Calculated properties

tetragonal TlNp2O6 (space group P4bm, no. 100) by r²SCAN → mean atomic volume 17.3 Å^3/atom
CsCl-type ScPt, no spin by r²SCAN → crystallographic density D_x 11.25 g/cm³, crystal binding energy relative to isolated atoms 6.16 eV/atom, DOS at E_F 0.54 per eV per atom
omeiite (OsAs2) (space group Pnnm, no. 58) by PBE → shear modulus μ 119 GPa, elastic modulus (E) 288 GPa
tetragonal RbCdICl2 (space group P4/mbm, no. 127) by r²SCAN → crystallographic density D_x 4.15 g/cm³, energy relative to competing phases 46 meV atom⁻¹, crystal binding energy relative to isolated atoms 2.65 eV/atom
CeTcFeB6 (space group Imm2) by PET-OMat, quasi-harmonic to first order, on a structure that the potential relaxed and DFT didn't → orientationally averaged coefficient of linear thermal expansion α at 300 K from a machine-learned interatomic potential 4.8 10⁻⁶/K, average linear CTE (300–1000 K, MLIP) 6.6 10⁻⁶/K, average Grüneisen parameter at 300 K from a machine-learning potential 1.17, thermal pressure coefficient at 300 K from a machine-learning potential 3.43 MPa/K, MLIP-predicted coefficient of thermal expansion α_a at 300 K -0.9 10⁻⁶/K, coefficient of thermal expansion in the b direction at 300 K calculated with a machine learning interatomic potential 10.2 10⁻⁶/K
TmMg3 (space group Fm-3m) by r²SCAN → crystallographic density D_x 4.22 g/cm³, energy relative to competing phases 0 meV atom⁻¹, DOS at E_F 0.46 per eV per atom
tetragonal Be4BP (space group I41/amd, no. 141) by r²SCAN+rVV10 → crystallographic density D_x 2.25 g/cm³, energy relative to competing phases 36 meV atom⁻¹, crystal binding energy relative to isolated atoms 4.37 eV/atom, DOS at E_F 0.01 per eV per atom
tetragonal ZrAl4 (space group P4/nmm, no. 129) by r²SCAN → formation enthalpy -0.39 eV/atom
cubic Ta6NiGe (space group Pm-3, no. 200), no spin by r²SCAN → mean atomic volume 16.7 Å^3/atom
MgAl2H8 (space group P2) by vdW-DF-cx → formation enthalpy -0.07 eV/atom [measured: MgAl2H8 (P-3m1): formation enthalpy = -0.091 eV/atom (single crystal)]
orthorhombic K2LiCuO2 (space group Fmmm, no. 69) by r²SCAN → formation enthalpy -1.31 eV/atom
monoclinic U2TaC2 (space group C2/m, no. 12) by r²SCAN → crystallographic density D_x 15.85 g/cm³, energy relative to competing phases 40 meV atom⁻¹, crystal binding energy relative to isolated atoms 7.26 eV/atom, DOS at E_F 0.83 per eV per atom
rhombohedral Na4LiF5 (space group R-3m, no. 166) by r²SCAN → formation enthalpy -2.97 eV/atom
orthorhombic As4S (space group Cmcm, no. 63) by r²SCAN → mean atomic volume 27.6 Å^3/atom
rhombohedral cesium tin chloride (space group R-3c, no. 167) by PBE → crystallographic density D_x 2.73 g/cm³, energy relative to competing phases 20 meV atom⁻¹, crystal binding energy relative to isolated atoms 3.11 eV/atom [measured: CsSnCl3 (monoclinic, P21/c): density = 3.45 g/cm³ (single crystal, directly measured density)]
Rb2P2S6 (space group Immm) by r²SCAN+rVV10 → net magnetization 0.00 μB per atom
hexagonal Mn2NiCuAs2 (space group P-62m, no. 189) by r²SCAN → mean atomic volume 14.4 Å^3/atom
RbNi3O4 (space group P4/mmm) by HSE06 → calculated E_g 2.24 eV
NaScGe2O6 pyroxene by r²SCAN → net magnetization 0.00 μB per atom
MnP-type FeP (space group Pnma) by r²SCAN → magnetisation μ_0M computed with the r²SCAN functional 0.00 T
tetragonal Pt2HgZn (space group P4/mmm, no. 123) by r²SCAN → mean atomic volume 15.9 Å^3/atom
monoclinic Cs3LuF6 (space group P21/c, no. 14) by r²SCAN → net magnetization 0.00 μB per atom
Cu2Sb-type manganese aluminum germanide (space group P4/nmm, no. 129) by PBE → formation enthalpy -0.19 eV/atom
orthorhombic AlCrVO4 (space group Imma, no. 74) by r²SCAN+U → crystallographic density D_x 4.62 g/cm³, energy relative to competing phases 20 meV atom⁻¹